formula & space group & case & method & formation energy [eV] \\
\hline
tetragonal hafnium zirconium niobium oxide (HfZrNb2O8) & P422 & neutral V_{Nb} center, 24-atom supercell, referenced to the pure elements & MACE-MPA-0 (machine-learned potential) & 2.64 \\